DFT results

r²SCAN+rVV10 run on α-cristobalite SiO2(101) with 4.9 single silanols per nm², loss peak (mostly the O-H stretch of hydrogen-bonded OH bonded to Ge; the higher in wavenumber of 2 such) in the infrared difference spectrum (after less before, reacting groups only, field normal to the surface, 20 cm-1 line width) of the step Ge-O-H* + HfCl4 → Ge-O-HfCl3* + HCl (earlier: GeCl4 binds at O-H and loses Cl as HCl, then H2O replaces the grafted group's Cl with OH, releasing HCl (three times)), 1.6 nm² cell (remark: not checked against measurements; the product may have lower forms) finished: equivalent single-line IR intensity of the bleach (peak-height basis, per cell) = 21 km/mol
r²SCAN+rVV10 run on hydroxylated α-Al2O3(0001), with 15.3 bridging OH per nm², loss peak (mostly the O-H stretch of OH bonded to two Al) in the infrared difference spectrum (after less before, reacting groups only, field normal to the surface, 20 cm-1 line width) of the step O-SiMe3* + TiCl4 → O-TiCl3* + SiMe3Cl (earlier: SiMe3(NMe2) binds at O-H and loses NMe2 as HNMe2), 1.4 nm² cell (remark: not checked against measurements; the product may have lower forms) finished: equivalent single-line IR intensity of the bleach (peak-height basis, per cell) = 5.1 km/mol
r²SCAN+rVV10 run on bare Ru(0001), loss peak (mostly the umbrella of CH3 bonded to N) in the infrared difference spectrum (after less before, reacting groups only, field normal to the surface, 20 cm-1 line width) of the step NMe2* + H* → HNMe2 (earlier: HNMe2 dissociates at a bond to H), 1.0 nm² cell (remark: not checked against measurements; the product may have lower forms) finished: equivalent single-line IR intensity of the bleach (peak-height basis, per cell) = 2.8 km/mol
r²SCAN+rVV10 run on HfO2(-111) (monoclinic, hydroxylated, terminal OH 2.3/nm², bridging OH 2.3/nm²), loss peak (mostly the O-H stretch of hydrogen-bonded OH bonded to two Hf) in the infrared difference spectrum (after less before, reacting groups only, field normal to the surface, 20 cm-1 line width) of the step O-H* + MoF6 → O-MoF5* + HF, in-plane cell area of 1.3 nm² (remark: not checked against measurements; other bonds also changed, which the equation doesn't show; the product may have lower forms) finished: equivalent single-line IR intensity of the bleach (peak-height basis, per cell) = 75 km/mol